Computed values

Within PBEsol, orthorhombic intermetallic CaPdAl4 in Cmcm, orthorhombic is found to have a DOS near E_F (about ±0.4 eV) of 0.328 states/eV per atom.
tetragonal intermetallic Co5Ni3 in I-4m2, tetragonal was studied in HSEsol, where its net spin moment equals 1.42 Bohr magnetons per atom.
tetragonal intermetallic YbGa2Al2 in I4/mmm, tetragonal was studied in revTPSS, where its DOS near E_F (about ±0.2 eV) equals 0.310 states/eV per atom.
rhombohedral rubidium europium selenide RbEuSe2 in R-3m, rhombohedral was studied in SevenNet-0 (machine-learned potential), where its G_H equals 12.06 GPa, its Young's modulus E in the Hill approximation equals 31.63 GPa, its C11 equals 44.05 GPa, its C12 equals 17.79 GPa, its C13 equals 21.26 GPa and its C33 equals 43.53 GPa.
Within r²SCAN, tetragonal titanium tritelluride in P4/mmm, tetragonal is found to have a bulk modulus of 56 GPa.
monoclinic hafnium tin selenide Hf2SnSe6 in C2/m, monoclinic was studied in rev-vdW-DF2, where its cell volume per atom equals 26.2 Å^3/atom.
Within r2SCAN+rVV10, monoclinic hafnium vanadium platinum sulfide HfVPtS6 in Cm, monoclinic is found to have a net spin moment of 0.11 Bohr magnetons per atom.
Within r²SCAN, tetragonal indium monotelluride (+0.8% uniaxial strain parallel to [001]) is found to have a unit cell dimension a of 8.579 Å, a cell parameter along the c axis of 7.269 Å, a density ρ of 6.019 g/cm³, a ⟨d_NN⟩ of 3.034 Å, a shortest center-to-vertex distance in the Te coordination polyhedron of 2.834 Å and a largest Te–ligand distance in the first coordination shell of 2.834 Å. In experiments on unstrained InTe (TlSe type, tetragonal, I4/mcm), a = 8.437, c = 7.139 Å. In experiments on unstrained InTe (tetragonal, I4/mcm), the density is 6.29 g/cm³.